RhAl(110) / SiO2(0001) α-quartz (O-terminated) coincidence interface containing interstitial B (optimal segregation site, A = 1.25 nm² per solute, coincidence lattice of 10:6 surface meshes, azimuthal rotation 0°, SiO2 strained by 0.9% and -1.1%) was studied in r2SCAN (remark: an idealized interface, with no sites tried inside the SiO2; the partner has distorted; a lower structure may exist), where its Bader charge of the B solute equals 1.55 e and its Voronoi volume of the B solute equals 10.4 Å³.